First-principles data

silicon monoxide (space group R-3, rhombohedral); r2SCAN meta-GGA; density: 2.46 g/cm³; energy above competing phases: 177 meV/atom; cohesive energy: 5.84 eV/atom [experiment: SiO (phase not stated): density 2.13 g/cm³]
Zn2MnHf (space group P6_3/mmc, hexagonal); r2SCAN meta-GGA; energy of formation: -0.23 eV per atom
SrZr2NbN5 (space group Cmcm); r2SCAN meta-GGA; computed band gap: 0.35 eV
MoWS8 (space group P-1, triclinic); r2SCAN+D4; volume: 22.6 Å³ per atom
sodium metasilicate (space group Cmc2_1, orthorhombic); diffusion Monte Carlo on cohesion (with LDA's fixed nodes); cohesive energy by diffusion Monte Carlo: 5.18 eV per atom
Co2SrGeO6 (space group P2_1/c, monoclinic); r2SCAN+U; volume: 12.3 Å³ per atom
Sr3GeO4 (space group P2_1/m, monoclinic); r2SCAN meta-GGA; volume: 16.8 Å³ per atom
SnCu4O4 (space group Immm, orthorhombic); r2SCAN+rVV10; density: 6.24 g/cm³; energy above competing phases: 123 meV/atom; cohesive energy: 4.37 eV/atom